{"compound": "Cs2BaSnO4", "space_group": "I-4, tetragonal", "method": "r2SCAN+rVV10", "energy offset between the first and second valence bands [eV]": 0.00}
{"compound": "Sr2ZrTe4", "space_group": "Pbam, orthorhombic", "method": "r2SCAN+rVV10", "energy offset between the first and second valence bands [eV]": 0.30}
{"compound": "CaMgSbI", "space_group": "R-3m, rhombohedral", "method": "r2SCAN+rVV10", "energy offset between the first and second valence bands [eV]": 0.00}
{"compound": "SrLa2ZnO5", "space_group": "I4/mcm", "method": "r²SCAN", "energy offset between the first and second valence bands [eV]": 0.00}
{"compound": "K2RaBr6", "space_group": "P-1, triclinic", "method": "r2SCAN+rVV10", "energy offset between the first and second valence bands [eV]": 0.09}
{"compound": "Lu2MgS4 thiospinel", "method": "r²SCAN", "energy offset between the first and second valence bands [eV]": 0.00}
{"compound": "LiTlHfF6", "space_group": "P-31c", "method": "r²SCAN", "energy offset between the first and second valence bands [eV]": 0.33}
{"compound": "CsSrNbO4", "space_group": "P21/m, monoclinic", "method": "r²SCAN", "energy offset between the first and second valence bands [eV]": 0.09}